DFT results

compound; case; theory; remark; reorganization energy in charge state 0, from the optimized geometry of charge state +1 [eV]; Huang–Rhys S of the final charge state 0 after a vertical transition at the geometry of charge state +1
m-HfO₂; lithium interstitial, total magnetic moment 0 μB for q = +1 and 1 μB for q = 0; DFT (r2SCAN); "one charge is never the lowest (negative U); from an extrapolated curve; such values missed their lab check"; 0.66; 19